Calculated properties

PdFeLa₂O₆ [No. 12], double counting: following, kelvin: 600 | PBEsol+DMFT at 600 K | magnetic ions' share of the states at the poorer edge of the gap by DMFT, taken as 0 if there is no gap or a wide band sets it 0.0 %
chromium(II) bromide [No. 12], double counting: following, kelvin: 600 | PBEsol+DMFT at 600 K | magnetic ions' share of the states at the poorer edge of the gap by DMFT, taken as 0 if there is no gap or a wide band sets it 67 %
technetium [No. 164], double counting: fixed, kelvin: 600 | PBEsol+DMFT at 600 K with a fixed double counting | magnetic ions' share of the states at the poorer edge of the gap by DMFT, taken as 0 if there is no gap or a wide band sets it 0.0 %